Compound & Space group & Theory & Result \\
\hline
Pd$_{5}$YCaAs$_{2}$ & P4/mmm, tetragonal & r2SCAN & E$_{f}$ -0.8 eV/atom \\
AgNiSb$_{2}$ & P$\bar{3}$m1, trigonal & r2SCAN & Ni 3d projected DOS at the Fermi level (states/eV per Ni atom) 0.33; Ag 4d projected DOS at the Fermi level (states/eV per Ag atom) 0.054; Sb 5s projected DOS at the Fermi level (states/eV per Sb atom) 0.053; Sb 5p projected DOS at the Fermi level (states/eV per Sb atom) 0.33 \\